Computed values

r2SCAN meta-GGA predicts that ordered Hf0.25Zr0.75O2 (space group P-4m2) (biaxial ε∥ = +1.6%, (001) plane) (remark: doubtful) has a hole eff. mass (directional harmonic avg.) of 1.429 mₑ.

GLLB-SC gives zinc metasilicate (space group C2/m) (remark: doubtful) a hole eff. mass (directional harmonic avg.) of 1.494 mₑ.